Calculated properties

Mn2SSe [R-3m], Cl substituting for Se, 1 in 7 by DFT (PBEsol) (remark: doubtful) → total magnetic moment per cell 0.000 Bohr magnetons, largest local magnetic moment (spin contribution) 3.900 Bohr magnetons
CdMn3Se4 [P3m1], Bi substituting for Se (site 4 of 4), under +2.4% of biaxial strain in the (0001) plane, 25% Bi by DFT-LDA → total magnetic moment per cell 14 Bohr magnetons, largest local magnetic moment (spin contribution) 4.219 Bohr magnetons
ordered Hf0.25Zr0.25Ti0.5O2 [I-4], neutral Cu in an interstitial position (Cu_i), 24-atom cell by DFT (PBEsol) (remark: doubtful) → total magnetic moment per cell 0.316 Bohr magnetons, largest local magnetic moment (spin contribution) 0.232 Bohr magnetons
lithium hexafluoromanganate(IV) [P42/mnm], neutral Li vacancy (V_Li), 36-atom cell by DFT (PBEsol) → total magnetic moment per cell 11 Bohr magnetons, largest local magnetic moment (spin contribution) 2.616 Bohr magnetons
cubic tungsten trioxide, neutral H in an interstitial position (H_i), 32-atom cell by PBEsol+U → total magnetic moment per cell 0.958 Bohr magnetons, largest local magnetic moment (spin contribution) 0.814 Bohr magnetons
ordered Mg0.5Zn0.5O [R-3m], neutral Zn vacancy (V_Zn), 32-atom cell by r2SCAN+D4 → total magnetic moment per cell 2 Bohr magnetons, largest local magnetic moment (spin contribution) 0.288 Bohr magnetons
Cs2BiSbO4 [C2], N substituting for O (next to 1 Sb), 12.5% N by DFT (PBEsol) → total magnetic moment per cell 1 Bohr magnetons, largest local magnetic moment (spin contribution) 0.274 Bohr magnetons
ordered CuAl0.5Ga0.5S2 [P-3m1], neutral Ga vacancy (V_Ga), 32-atom cell by AM05 (remark: doubtful) → total magnetic moment per cell 0.007 Bohr magnetons, largest local magnetic moment (spin contribution) 0.001 Bohr magnetons
CaF2 [Fm-3m], neutral F interstitial, 24-atom cell by rSCAN → total magnetic moment per cell 1 Bohr magnetons, largest local magnetic moment (spin contribution) 0.442 Bohr magnetons
La2PbSnO6 [R-3], neutral La vacancy (V_La), 30-atom cell by AM05 (remark: doubtful) → total magnetic moment per cell 0.118 Bohr magnetons, largest local magnetic moment (spin contribution) 0.024 Bohr magnetons
germanium nitride [I-43d], neutral Ge vacancy (V_Ge), 28-atom cell by LAK → total magnetic moment per cell 4 Bohr magnetons, largest local magnetic moment (spin contribution) 0.587 Bohr magnetons
ordered CuAl0.5Ga0.5Se2 [I-4], Se-site Bi (Bi_Se), 1 in 16 by PBE+D3(BJ) (remark: doubtful) → total magnetic moment per cell 0.111 Bohr magnetons, largest local magnetic moment (spin contribution) 0.051 Bohr magnetons